According to DFT (r2SCAN), Hf2Zr3TaN6 (hafnium zirconium tantalum nitride) (No. 156) (-1.5% (0001) biaxial strain) has a volume of 11.4 Å³/atom.

According to MACE-MPA-0 (machine-learned potential), Pb2Zr7O16 (lead zirconium oxide) (No. 148) has a volume of 13.3 Å³/atom.

According to DFT-PBEsol, ordered Sc0.5In0.5N (No. 123) has a volume of 11.9 Å³/atom.

According to EAM (force field), the Ta-Ti-Co compound Ta2TiCo9 (No. 164) (uniaxial strain ε = +2.4% along [0001]) has a volume of 12.6 Å³/atom.